crystal, symmetry, system, theory, remark, result
Al3Ag4MgCa2, P-4m2, "Ti_Ca, x_Ti = 12.5%", PBEsol, -, c lattice constant 12.11 Å; relative change in mean atomic volume -4.938 %
ZrTiNb2Ge2, Fmm2, -, r2SCAN, -, c lattice constant 14.67 Å; calculated density 7.293 g/cc; average nearest-neighbor distance 2.714 Å; average bond length from Zr to its 5 closest atoms 2.751 Å
Au4SiO4, P4_2/n, -, r2SCAN, doubtful: two programs disagree under PBEsol, c lattice constant 5.528 Å; average nearest-neighbor distance 1.838 Å
ZrO2, P4_2/nmc, "Mn_Zr, 1-in-8 replacement", PBEsol, -, c lattice constant 5.182 Å; mean dopant–neighbour distance over the 4 closest atoms 1.885 Å; relative change in mean atomic volume -1.077 %